Crystal & Space group & Functional & Result \\
\hline
AgCuAl2Te4 & I-4 & r²SCAN+rVV10 & density 5.34 g/cm³; energy above competing phases 7 meV/atom; cohesive energy 3.49 eV/atom \\
Cs$_{3}$SiB$_{11}$H$_{2}$ & I4mm & r²SCAN+rVV10 & density 3.76 g/cm³; energy above competing phases 24 meV/atom; cohesive energy 4.95 eV/atom \\
MnIn$_{18}$Ga$_{17}$As$_{35}$Se & Pm & r²SCAN+rVV10 & density 5.47 g/cm³; energy above competing phases 35 meV/atom \\
Li$_{13}$Zn$_{11}$N$_{12}$ & P1 & r2SCAN meta-GGA & density 4.74 g/cm³; energy above competing phases 11 meV/atom; cohesive energy 3.00 eV/atom; states at Fermi level 0.16 per eV per atom \\
SrN$_{4}$ & I4$_{1}$/amd & r²SCAN+rVV10 & density 2.60 g/cm³; energy above competing phases 129 meV/atom; cohesive energy 4.54 eV/atom; states at Fermi level 0.46 per eV per atom \\
CrRe$_{2}$N$_{2}$ & Pbcm & r2SCAN meta-GGA & density 14.31 g/cm³; energy above competing phases 124 meV/atom; cohesive energy 5.91 eV/atom; states at Fermi level 0.29 per eV per atom \\
barium zinc germanate & P1 & r2SCAN meta-GGA & density 5.11 g/cm³; cohesive energy 4.93 eV/atom \\
InAsSe$_{3}$ & R3m & r²SCAN+rVV10 & density 5.85 g/cm³; cohesive energy 3.14 eV/atom \\